Computed values

CoSi<sub>2</sub>(111) without adsorbates, its outer trilayer consisting of one Co plane between two Si planes, C atom (bonded to H, N and C; one of 2 alike) of intact adsorbed pyridine, coverage 0.91 per nm² by PBEsol ΔSCF on r²SCAN+rVV10 geometries (remark: not checked against measurements) → core-level C 1s binding-energy shift (relative to C bonded to H, N and C in gaseous pyridine, after adding the adsorbate-free surface's work function) -1.02 eV
the aqueous conversion of [Sn(H2PO4)(H2O)4]⁺ (roughly square pyramidal, singlet, ligand bound by 1 phosphoryl O, protonated at phosphoryl O ×2) to [Sn(H2PO4)(H2O)3]⁺ (seesaw, singlet, ligand bound by 1 phosphoryl O, protonated at phosphoryl O ×2), balanced by liquid water; ligand, in any protonation state: phosphate by LC-ωPBE-D3(BJ)/SMD//B3LYP-D4 with no outer waters (remark: not checked against measurements) → standard Gibbs energy change at 25 °C -10.9 kJ/mol
hcp Ru twin boundary with twin plane (31-42) by r²SCAN (remark: this method missed its lab check) → grain boundary energy 2.059 J/m², excess volume per area 0.30 Å
amorphous In-Ga mixed oxide with a molar In-to-Ga ratio of 1:1, O atom (bonded to 2 In and 1 Ga; to 3 In and 1 Ga without the defect; 2.84 Å from the defect) at an O vacancy (charge +2; the missing O was bonded to 1 In and 2 Ga; nearest metals In at 2.1 Å, Ga at 2.2 Å, Ga at 2.3 Å, Ga at 2.7 Å and Ga at 3.2 Å) by r²SCAN (remark: such values missed their lab check; a learned potential made the glass; includes a lasting rearrangement of the glass) → quadrupole coupling C_Q of ¹⁷O 3.90 MHz, field-gradient asymmetry η 0.79
one CH4 molecule on free-standing monolayer h-BN with a triangular nine-atom hole (six B and three N) whose 9 rim atoms each carry one H, in its physisorption well by r²SCAN+rVV10 → distance of its centre of mass from the sheet's mid-plane 1.61 Å, lateral distance of its centre of mass from the defect's centre 0.81 Å, Bader charge of the molecule 0.00 e, shortest distance from the molecule's C to the sheet's H 2.66 Å, shortest distance from the molecule's H to the sheet's H 2.28 Å, longest C-H bond length in the molecule 1.092 Å
gas-phase dissociative electron attachment e⁻ + Cu(nacnac)(NH3) → Cu(NH3) + nacnac⁻, nacnac: N,N'-dimethyl-2,4-pentanediiminato by ωB97M-V//ωB97X-D3(BJ) (remark: not checked against measurements) → thermochemical threshold energy at 0 K 2.02 eV
amorphous Si<sub>3</sub>N<sub>4</sub> surface terminated with 4.3 NH<sub>2</sub> and 4.3 NH groups per nm², band of the bend of NH bonded to two Si (the 2nd highest in wavenumber of 3 such; 3 modes per cell), 1.2 nm² cell by rev-vdW-DF2 (remark: not checked against measurements; one small patch, and a learned potential made the glass) → infrared intensity (per cell, field normal to the surface) 24 km/mol
beta-Ga<sub>2</sub>O<sub>3</sub>, Ga-vacancy-assisted migration of Ga-site Zn, path: the lowest for long-range travel along one line, charge -4 by r²SCAN (remark: the pair may not be bound; a rival form or path lies close; not checked against measurements) → migration barrier at a hydrostatic volume change of -1.5% 2.106 eV, migration barrier at a hydrostatic volume change of +1.5% 2.064 eV, migration barrier at -2% biaxial strain in the (001) plane 1.934 eV, migration barrier at +2% biaxial strain in the (001) plane 2.124 eV, migration barrier at -1% strain under uniaxial stress along [100] 1.989 eV, migration barrier at +1% strain under uniaxial stress along [100] 2.189 eV
clean (110) facet of W, reaction Mo(MeCp)(CO)2(NO) → O* + C8H7MoNO2* (Mo(MeCp)(CO)2(NO) = dicarbonyl(methylcyclopentadienyl)(nitrosyl)molybdenum) at a full inhibitor layer of acetic acid (bound by AcOH → C2H3O2* + ½ H2; 7.4 per nm²), less one molecule per cell,, 1.48 nm² cell, gas at 10 Pa by transition-state theory on rev-vdW-DF2//r²SCAN+rVV10 (remark: not checked against measurements; a product has no bond to the surface, and might desorb; its electronic state is in doubt; with estimated vibrations) → log10 of the net rate per site in s⁻¹, ignoring competing reactions (150 °C) -22.1, log10 of the net rate per site in s⁻¹, ignoring competing reactions (250 °C) -18.9, log10 of the net rate per site in s⁻¹, ignoring competing reactions (350 °C) -16.6
CCHCHCHCCHC adsorbate on Rh(111) by r²SCAN+rVV10//rev-vdW-DF2 (remark: the same calculation in rev-vdW-DF2 missed its lab check; the slab's lower magnetic state isn't used) → formation energy (against CH4(g) and H2(g)) 7.30 eV
aqueous cleavage of the Si-O bond of SiH(OSiH3)2-OSiH3 (a cluster model of hydrogen silsesquioxane) by acid hydrolysis with H3O⁺, 3 further explicit waters, etchant at 1 mol/L, associative path by PBE0-D3(BJ)/SMD//B3LYP-D4 (remark: this method missed its lab check; probably too high, as the hydronium must stay beside the bond) → Gibbs energy of the reactant complex relative to the separated reactants (25 °C) 44.4 kJ/mol, Gibbs energy of the first transition state relative to the separated reactants (Si-O forms and H transfer, 25 °C) 89.0 kJ/mol, Gibbs energy of the first intermediate relative to the separated reactants (adduct, 25 °C) 79.7 kJ/mol, Gibbs energy of the second intermediate relative to the separated reactants (adduct, 25 °C) 81.3 kJ/mol, Gibbs energy of the second transition state relative to the separated reactants (Si-O breaks and H transfer, 25 °C) 87.9 kJ/mol, Gibbs energy of the product complex relative to the separated reactants (25 °C) 52.0 kJ/mol
IrAl (space group Pm-3m, #221), free-standing [111] NW (diameter 0.57 nm), 10 atoms per repeat, as Al5Ir5, 300 K, current along the wire by RPBE on rescaled r²SCAN geometries (remark: not checked against measurements; gapped, so only thermal carriers conduct and the value is very unsure) → ballistic conductance 0.787 G₀, ballistic conductance per cross-sectional area 0.230 ×10¹⁵ S/m², ratio to the bulk's ballistic conductance per area 0.707, ratio to the bulk's conductivity (at the same constant relaxation time) 0.172
Cu(100), with half a layer of Cl in fourfold hollows (c(2×2)), reaction Cl* + BuSH → SBu* + HCl (BuSH = butanethiol), 1.01 nm² cell, gas at 10 Pa by transition-state theory on optB88-vdW//r²SCAN+rVV10 (remark: r2SCAN+rVV10 missed its lab check on sticking probabilities) → log10 of the net rate per site in s⁻¹, ignoring competing reactions (150 °C) -9.3, log10 of the net rate per site in s⁻¹, ignoring competing reactions (250 °C) -7.8, log10 of the net rate per site in s⁻¹, ignoring competing reactions (350 °C) -6.7, log10 of the net rate per site in s⁻¹, ignoring competing reactions (450 °C) -5.9
C (space group Fd-3m, #227), vacancy–H complex (V<sub>C</sub>–H<sub>i</sub>), charge -1, spin 1, about C3v symmetry, nucleus: C with 4 C at 1.53 to 1.54 Å, 2.43 Å from the atom with the most spin, mean of 3 alike by r²SCAN on HSE06 geometries → net spin on the atom (in its Voronoi cell) 0.029 electrons
Hf filling a single Rh vacancy 0.5 Å beneath the MnP-type RhSi(011) surface with Si termination, axes b < a < c by BEEF-vdW on rescaled rev-vdW-DF2 geometries (remark: the same calculation in rev-vdW-DF2 missed its lab check on pure metals) → substitution energy (Hf taken from solid Hf, Rh returned to solid Rh) 1.27 eV, segregation energy (from the like site 3.3 Å deep, negative if this site is favored) 0.13 eV
CH2C(C)CH adsorbed on Si-terminated tetragonal MoSi2(112) by RPBE//rev-vdW-DF2 (remark: the same calculation in rev-vdW-DF2 missed its lab check; the surface itself rearranges) → formation energy (against CH4(g) and H2(g)) 5.50 eV